| Compound | Case | Functional | Remark | Result |
|---|---|---|---|---|
| monolayer of SnS-type Sn2STe whose upper sublayer holds Sn and S and whose lower sublayer holds Sn and Te | in a form with no polar shift, on the polar form's lattice | r2SCAN+rVV10 | not checked against measurements; the gap closes away from the polar form, so it's sensitive to the k-mesh | energy relative to the polar form 263.50 meV per 4-atom cell |
| an SnS-type monolayer of SnGeSSe (Ge and S above, Sn and Se below) | in a form with no polar shift, on its own relaxed lattice | r2SCAN+rVV10 | not checked against measurements | energy relative to the polar form 253.01 meV per 4-atom cell |
| an SnS-type monolayer of Pb2SSe (Pb and S above, Pb and Se below) | lowest form kept from a search in a 2×2 cell, on the polar form's lattice, space group Cmm2 | r2SCAN+rVV10 | not checked against measurements; only roughly relaxed, and may have returned to the polar or another known form | energy relative to the polar form 3.00 meV per 4-atom cell; magnitude of the electrostatic potential step across it 0.09 V; thickness between its outer atomic planes 2.84 Å |
| monolayer of SnS-type Si2SeTe whose upper sublayer holds Si and Se and whose lower sublayer holds Si and Te | in a form with no polar shift, on the polar form's lattice | HSE06 on r2SCAN+rVV10 geometries | not checked against measurements | energy relative to the polar form 449.50 meV per 4-atom cell |
| SnS-structured monolayer SnSiSSe with Si and S uppermost and Sn and Se lowermost | in a form with the polar displacement turned along the zigzag axis, on the polar form's lattice | r2SCAN+rVV10 | not checked against measurements; the gap closes away from the polar form, so it's sensitive to the k-mesh | energy relative to the polar form 942.48 meV per 4-atom cell |
| SnS-type monolayer PbSnSe2 with Sn and Se in the upper half and Pb and Se in the lower half | in a form with the polar displacement along the diagonal, on its own relaxed lattice | r2SCAN+rVV10 | not checked against measurements | energy relative to the polar form 4.22 meV per 4-atom cell |
| SnS-structured monolayer SiS | in a form with no polar shift, on the polar form's lattice | r2SCAN+rVV10 | not checked against measurements; the gap closes away from the polar form, so it's sensitive to the k-mesh; the gap closes, so it's sensitive to the k-mesh | energy relative to the polar form 1507.11 meV per 4-atom cell |